First-principles data

LaGa2Ge2 (space group P-3m1) by r2SCAN -> density of states within about 0.2 eV of the Fermi level 0.353 states/eV per atom
Pd2Bi (space group P-62m), Ag replacing Pd (13-fold site), 1 in 18 by HSE06 -> substitution energy 0.8 eV
YRh2Sn (space group P63/mmc), (10-10) surface, 7.7 Å film by PBEsol -> surface energy 1.8 J/m²
PdCu5Zn6 (space group Cmmm), neutral Cu-site vacancy (site 2 of 3), 36-atom cell, from the pure elements by HSE06 (remark: doubtful: it includes the strain energy of another functional's geometry) -> formation energy 0.7 eV
Sr2SnO4 (strontium orthostannate) (space group Cmce), In replacing Sr, 1 in 8 by PBEsol (remark: doubtful) -> net spin moment of the cell 0.280 μB, largest spin moment on one atom 0.049 μB
FeAuZn (space group P4/nmm), Mo replacing Fe, 1 in 8 by r2SCAN+rVV10 (remark: doubtful) -> net spin moment of the cell 18.57 μB
ZrNb2Mo2 (space group Cmcm), (001) surface, 9.3 Å film by HSE03 (remark: doubtful: it includes the strain energy of another functional's geometry) -> surface energy 2.3 J/m²
Sb2STe2 (space group P2/m) by rev-vdW-DF2 -> volume 30 Å³ per atom
Ba2SeTe (space group R-3m), (11-20) surface, 4.8 Å film by PBEsol+D3 -> electron affinity 1.1 eV
Co4Cu3Ag3Al4 (space group P-1) by MACE-MPA-0 (machine-learned potential) -> formation energy -0.1 eV per atom
Mg2LaZn2Sn2 (space group R-3m) by HSE06 -> theoretical band gap 0.0 eV
MgSnP(100) surface (space group P4/nmm), 17.5 Å film by LDA -> density of states within about 0.2 eV of the Fermi level 0.238 states/eV per atom
GaAl4P2Sb3 (space group Imm2), neutral Sb-site vacancy (next to 4 Al), 30-atom cell, from the pure elements by PET-OMat-S+D3(BJ) (machine-learned potential) -> formation energy 3.0 eV
La3CoAl3Si2 (space group P-62m) by PET-OMat-S (machine-learned potential) -> bulk modulus 75 GPa
Sc3VRu4 (space group P4/mmm), La replacing Sc (14-fold site), 1 in 12 by LDA -> density of states within about 0.4 eV of the Fermi level 0.633 states/eV per atom
Sn2PtSe6 (space group P-31m), nanosheet, 4 layers by rVV10 -> electron affinity 4.9 eV
α-NiMoO4 (space group C2/m), Fe substituting for Ni (site 2 of 2), 1 in 4 by r2SCAN+rVV10 -> net spin moment of the cell 10 μB, largest spin moment on one atom 3.557 μB
InSiTe3, neutral Te-site vacancy in a sheet, 30-atom cell by r2SCAN (remark: doubtful) -> electron affinity 4.3 eV
stannite copper cadmium germanium selenide (space group I-42m), Li replacing Cd, 1 in 4 by LAK (remark: doubtful: it includes the strain energy of another functional's geometry) -> substitution energy -0.8 eV
Mn2PtNi9 (space group P-3m1), (0001) surface, 12.3 Å film by PBEsol -> net magnetic moment 1.1 μB per atom
K4OBr2(100) surface (space group I4/mmm), 7.7 Å film by HSE06 -> mean distance to the nearest neighbour 2.785 Å, distance between the film's outermost nuclei 5.713 Å, shortest distance between two atoms 2.532 Å
KNaOsCl6 (space group P312), Zn replacing Na, 1 in 6 by CAM-B3LYP -> theoretical gap between filled and empty levels 1.798 eV, net spin moment of the cell 11 μB, largest spin moment on one atom 1.657 μB
Zr4CuC2N (space group R-3m) by PBEsol -> lowest optical phonon at the zone centre (negative if imaginary) 92.74 cm⁻¹
BaGeP2 (space group I-42d) by OFR2 (remark: doubtful: it includes the strain energy of another functional's geometry) -> formation energy -0.7 eV per atom